First-principles data

compound & space group & theory & remark & highest Γ-point phonon frequency [1/cm] \\
\hline
TaAuAg & P4/nmm & PET-MAD-S 1.6 (machine-learned potential) & without LO-TO splitting & 164 \\
Ag$_7$Al$_3$ & Pmm2 & PET-MAD-S 1.6 (machine-learned potential) & without LO-TO splitting & 272 \\
Ti$_4$VPd$_3$ & P4/mmm & PBEsol & without LO-TO splitting & 333 \\
Y$_2$Ir$_3$Ga & P6$_3$/mmc & PET-MAD-S 1.6 (machine-learned potential) & without LO-TO splitting & 233 \\
LiPoO$_2$Br & P2$_1$/m & PET-MAD-S 1.6 (machine-learned potential) & without LO-TO splitting & 753 \\
Ti$_5$TaRu$_6$ & Immm & PBEsol & without LO-TO splitting & 323 \\
La$_2$NiAu$_2$ & C2/m & PET-OMat-S (machine-learned potential) & without LO-TO splitting & 164 \\
Sc$_2$HfIn$_3$ & P4/mmm & MACE-MPA-0 (machine-learned potential) & without LO-TO splitting & 182 \\
RhGaSb & F-43m & PBEsol & without LO-TO splitting & 177 \\
FrRbMnF6 & F-43m & PBEsol & without LO-TO splitting & 603 \\
V$_3$Mo$_2$Cr$_4$ & P-3m1 & PBEsol & without LO-TO splitting & 310 \\
HgZnSSe & Pm & PBEsol & without LO-TO splitting & 297 \\
Pd$_2$Bi & P-62m & PBEsol & without LO-TO splitting & 160 \\
Ru2CoCuAl4 & P4mm & PBEsol & without LO-TO splitting & 384 \\
CsHg$_2$InSe$_4$ & I222 & PET-MAD-S 1.6+D3(BJ) (machine-learned potential) & without LO-TO splitting & 243 \\
Na$_4$GaI$_5$ & C2/m & PET-OMat-S (machine-learned potential) & without LO-TO splitting & 139 \\
W$_2$Co$_3$Ni$_3$ & R32 & PBEsol & without LO-TO splitting & 402 \\
Ti$_3$W$_3$Al$_2$ & R32 & SevenNet-l3i5 (machine-learned potential) & without LO-TO splitting & 333 \\
Fe$_2$CoAl & F-43m & PBEsol & without LO-TO splitting & 367 \\
V$_7$Rh & I4/mmm & SevenNet-0 (machine-learned potential) & without LO-TO splitting & 222 \\
HfPdNi & I4mm & PET-OMat-S (machine-learned potential) & without LO-TO splitting & 188 \\
Cd3ZnTe4 & Pmc21 & PBEsol & without LO-TO splitting & 183 \\
Fe$_2$Pt$_5$Ni$_3$ & P4/mmm & PET-OMat-S (machine-learned potential) & without LO-TO splitting & 246 \\
HfZn$_2$Ga$_2$ & Cmcm & PET-OMat-S (machine-learned potential) & without LO-TO splitting & 209 \\
Zr$_2$Ta$_2$MoC$_5$ & Imm2 & PBEsol & without LO-TO splitting & 657 \\
Nb$_5$Ge & Cmmm & PBEsol & without LO-TO splitting & 252 \\
Zr$_2$FeIn & P4/mmm & r²SCAN & doubtful: it relaxed to a cell whose proportions differ from the given one's by over 8%; without LO-TO splitting & 201 \\
CsScS$_2$ & R3m & PET-OMat-S (machine-learned potential) & without LO-TO splitting & 307 \\
YInSnBr$_6$ & P312 & PBEsol & without LO-TO splitting & 184 \\
GaAlPSb & Cm & PBEsol & without LO-TO splitting & 394 \\
La$_6$ZnGa$_5$ & Immm & PET-MAD-S 1.6 (machine-learned potential) & without LO-TO splitting & 129 \\
Au2Cu13 & P-1 & PET-OMAD-S (machine-learned potential) & without LO-TO splitting & 233 \\